DFT results

r²SCAN+rVV10 run on NaTlS in P21/m finished: energy above the convex hull of competing phases = 15 meV/atom